Within r²SCAN, MoIr3 in P63/mmc (+1.2% biaxial strain in the (11-20) plane) is found to have a lattice parameter a of 5.543 angstrom, a c-axis lattice parameter of 4.439 angstrom, a crystal density of 19.10 g/cm^3, an average nearest-neighbor distance of 2.726 angstrom, a shortest center-to-vertex distance in the Mo coordination polyhedron of 2.731 angstrom and a largest Mo–ligand distance in the first coordination shell of 2.773 angstrom. Experimentally, unstrained MoIr3 (MgCd3 type, P63/mmc) has a = 5.487, c = 4.385 Å. Within r²SCAN, La3In2Ga in P-3m1, #164 is found to have a lattice parameter a of 5.506 angstrom, a c-axis lattice parameter of 6.767 angstrom, a crystal density of 6.694 g/cm^3, an average nearest-neighbor distance of 3.341 angstrom, a shortest center-to-vertex distance in the Ga coordination polyhedron of 3.336 angstrom and a largest Ga–ligand distance in the first coordination shell of 3.384 angstrom.